Computed values

ordered Zr0.5Ti0.5Si (space group Pmc21, no. 26) by SevenNet-0 (machine-learned potential) → shear modulus (Hill average) 66.01 GPa, Young's modulus (Hill average) 171.7 GPa